When a C atom (in C5H9N2, which has no bond to the surface; bonded to H, C and N; one of 2 alike) of reacted 1,3-dimethylimidazol-2-ylidene (turned into C5H9N2 (with H from the slab, with no bond to the surface)) on α-cristobalite SiO2(101) with 4.9 single silanols per nm² (coverage 0.61 per nm²) is calculated with r2SCAN+rVV10 (remark: other products may be lower), the C–H bond length is 1.08 Å, the C–C bond length is 1.36 Å, the C–N bond length is 1.37 Å and the Δz above the uppermost heavy atom of the adsorbate-free surface is 1.7 Å.
When AlF3 adsorbed on the Ir(111) surface is calculated with detailed balance with unit sticking on r2SCAN+rVV10//rev-vdW-DF2 (remark: the same calculation in rev-vdW-DF2 missed its lab check on binding energies), the log10 k_des (s⁻¹) at 200 °C is -0.9, the log10 k_des (s⁻¹) at 300 °C is 2.1 and the log10 k_des (s⁻¹) at 400 °C is 4.1.
We ran r2SCAN+rVV10 on the reaction SiH3CH3(g) → SiH2CH3* + H* (dissociative adsorption; SiH2CH3 goes to the Si atom and H to the Ga atom) at the two atoms of one dimer (bare Si and bare Ga) on clean Si(001)-2×1 (2.36 nm² cell) (remark: not checked against measurements) and found that its E_ads before reaction (negative = bound) is -0.54 eV and its energy of reaction, from isolated reactants to product is -1.36 eV.
When the reaction N-H* + MoCp2H2 → N-MoH(C5H5)2* + H2 (MoCp2H2 = bis(cyclopentadienyl)dihydridomolybdenum) on AlN(0001), with NH2 on three in four of the top Al atoms and NH3 on the rest (1.00 nm² cell, gas at 10 Pa) is calculated with transition-state theory on optB88-vdW//r2SCAN+rVV10 (remark: r2SCAN+rVV10 missed its lab check on sticking probabilities; a higher saddle may lie on the way; an upper limit; other bonds change too; the polar slab has an unscreened field; with estimated vibrations), the log10 of net reaction events per site per second at 150 °C, disregarding competing reactions is -32.1, the log10 of net reaction events per site per second at 250 °C, disregarding competing reactions is -26.1, the log10 of net reaction events per site per second at 350 °C, disregarding competing reactions is -21.9 and the log10 of net reaction events per site per second at 450 °C, disregarding competing reactions is -18.9.
We ran r2SCAN on r2SCAN+rVV10 geometries on a C atom (bonded to 2 O, and to N of the surface) of intact adsorbed CO2 on clean TiN(100) slab (0.86 nm⁻² coverage) and found that its ground-state Bader charge of C is 1.99 e, its Q_Bader of C (final state, incl. core-hole charge) is 0.55 e and its Bader electrons gained by the adsorbate upon core-hole creation (overestimates the charge transfer) is 1.36.
We ran DFT (r2SCAN) on a Zn atom (bonded to 4 O; to 5 O without the defect; 3.96 Å from the defect) at an O vacancy holding one H (charge +1; as H on metal; the missing O was bonded to 1 In and 2 Ga; nearest metals Ga at 1.5 Å, Ga at 2.0 Å, In at 2.5 Å, In at 3.2 Å and Ga at 3.6 Å) in amorphous InGaZnO4 generated with a cooling rate of 3 K/ps (remark: such values missed their lab check; a learned potential made the glass; includes a lasting rearrangement of the glass) and found that its ⁶⁷Zn quadrupolar coupling constant C_Q is -25.8 MHz and its ηQ is 0.75.
When monoclinic (P21/c) HfO2 with Al on 12.5% of the cation sites and compensating vacancies on 3.12% of the O sites, with the dopants filling adjacent cation planes in turn, normal to the polar phase's a axis (unstrained Hf28Al4O62 supercell) is calculated with r2SCAN+rVV10 (remark: not checked against measurements), the min(apc, bpc, cpc) is 5.084 Å, the intermediate axis length of the pseudocubic unit cell is 5.115 Å and the longest pseudocubic lattice constant is 5.211 Å.
We ran RPBE on rescaled r2SCAN geometries on a free-standing 0.76 nm thick (100) film of Rh in Fm-3m (4 atomic layers, with 6.9 O atoms/nm² adsorbed in an ordered layer on the top face, 300 K, current along [011]) (remark: not checked against measurements) and found that its ballistic conductance per width G/W at -0.2 eV relative to the Fermi level is 13.6 G₀/nm, its ballistic conductance per width G/W at -0.1 eV relative to the Fermi level is 12.1 G₀/nm, its ballistic conductance per width G/W at +0.1 eV relative to the Fermi level is 13.4 G₀/nm and its ballistic conductance per width G/W at +0.2 eV relative to the Fermi level is 12.2 G₀/nm.
We ran ωB97M-V without VV10//ωB97X-D3(BJ) on gaseous ScOCl (name: chlorooxoscandium) and found that its magnitude of the dipole moment is 5.87 D.
When single Ir atom on free-standing monolayer 1H-WS2 with a V_WS6 vacancy complex (one W and its six S neighbours missing) (as adsorbed, periodic sheet model with 74 atoms) is calculated with HSE06+rVV10 on r2SCAN+rVV10 geometries, the highest occupied eigenvalue aligned to the electrostatic vacuum potential on the atom's side is -6.05 eV and the ε_LUMO relative to E_vac on the atom's side is -5.41 eV.
We ran DFT (r2SCAN) on an O atom (bonded to 2 In and 2 Zn; 2.70 Å from the defect) at an O vacancy (charge +2; the missing O was bonded to 2 In and 1 Zn; nearest metals In at 2.6 Å, In at 2.6 Å, Zn at 2.9 Å, Ga at 3.1 Å and In at 3.5 Å) in amorphous In-Ga-Zn oxide (In:Ga:Zn = 3:1:1) (remark: not checked against measurements; a learned potential made the glass; includes a lasting rearrangement of the glass; without the cell's charged background, about 0.2 eV higher per unit of positive charge; with the core hole its sign may differ) and found that its initial-state chemical shift of the O 1s binding energy from its mean in the defect-free film is -0.14 eV and its ΔEB(O 1s, initial state) with respect to the same site in the defect-free cell is -0.04 eV.
When the point defect Vac_O in sinoite (N2OSi2) (net spin moment: 0 μB for charge +2, 1 μB for charge +1) is calculated with HISS (remark: one charge is never the lowest (negative U); such values missed their lab check), the full width at half maximum of the emission band at 0 K for electron capture at charge +2 is 0.69 eV.